Simulation summary

DFT-PBE gives orthorhombic NdLaCo<sub>10</sub> (#47) (-0.5% (100) biaxial strain) a longest center-to-vertex distance in the La coordination polyhedron of 3.205 angstrom and an out-of-plane strain normal to (100) of 0.708 %.

DFT-PBEsol predicts that orthorhombic CeLaZn<sub>4</sub> (#44) has a longest center-to-vertex distance in the La coordination polyhedron of 3.820 angstrom.

DFT-PBEsol predicts that a two-dimensional structure of CeLaTe<sub>6</sub> (under an in-plane biaxial strain of -1%) (remark: doubtful) has a longest center-to-vertex distance in the La coordination polyhedron of 3.358 angstrom.

DFT-PBEsol gives monoclinic La<sub>4</sub>B<sub>2</sub>N<sub>5</sub> (#12) ([100] axis strained uniaxially by -1.6%) a longest center-to-vertex distance in the La coordination polyhedron of 2.955 angstrom and a strain averaged over the two transverse directions of 0.453 %.

DFT (LDA) gives orthorhombic LaCo<sub>5</sub> (#66) a longest center-to-vertex distance in the La coordination polyhedron of 3.178 angstrom.

DFT-PBE predicts that orthorhombic La<sub>3</sub>NbO<sub>7</sub> (#63) (+3% (001) biaxial strain) has a longest center-to-vertex distance in the La coordination polyhedron of 2.890 angstrom and an out-of-plane strain normal to (001) of -1.707 %.